Calculated properties

Formula, System, Functional, Remark, Result
"amorphous SiBCN (hydrogen content 8 at.%, cell composition Si₂₈B₂₄N₅₄C₈H₁₀)", "reaction B-C + H2O → B-OH + H-C of one molecule with one B-C bond, local environment of one bond selected as typical: 1.55 Å long, 2 N and 1 C on the attacked B, 2 B and 2 Si on the outgoing C, whose other bonds lie at 99°, 111° and 118° to it", PBE0-D3(BJ) on r2SCAN+rVV10 geometries, "barely checked against measurements; the glass is a bond-switching model; this glass's gap and easiest reactions may be those of defects; probably about 0.2 eV too low, to judge by coupled cluster on molecules", transition state energy E_TS (referenced to the free gas and pristine glass) 1.45 eV; activation barrier ΔE‡ referenced to the molecule's most stable precursor state at the bond 2.03 eV
bare TiN(100), "reaction [C4H9O3P]H* + HfCl4 → [C4H9O3P]HfCl3* + HCl at a full inhibitor layer of butylphosphonic acid (bound by BuPO3H2 → PC4H10O3* + ½ H2; 5.6 per nm²), 1.78 nm² cell", r2SCAN+rVV10, "not checked against measurements; from a constrained structure, not a true saddle", apparent activation energy relative to the separated reactants 4.66 eV
amorphous Al2SiO5, "reaction Si-O + H2O → Si-OH + H-O of one molecule with one Si-O bond, at one 1.61 Å bond picked for a low transition state, with the attacked Si bonded to 4 O, and the leaving O to 1 Si and 1 Al at an angle of 122° to the bond", r2SCAN+rVV10, "barely checked against measurements; a learned potential made the glass; other bonds change too; probably about 0.2 eV too low, to judge by coupled cluster on molecules; the search is unsure in glasses with a metal; the attacked bond doesn't fully break", transition state energy E_TS (referenced to the free gas and pristine glass) -0.44 eV
bare W(110), "reaction Hf(OiPr)4 → Hf(OiPr)3* + OiPr* (Hf(OiPr)4 = tetraisopropoxohafnium) at a full inhibitor layer of acetylacetone (enol) (bound by Hacac → C5H7O2* + ½ H2; 2.7 per nm²), less one molecule per cell,, 1.48 nm² cell", r2SCAN+rVV10, "not checked against measurements; a higher saddle may lie on the way; from a constrained structure, not a true saddle", "apparent activation energy relative to the separated reactants -1.21 eV; surface reaction barrier starting from the adsorbed state 0.17 eV; ΔE_TS, inhibited minus uninhibited surface, each at its best site 2.27 eV"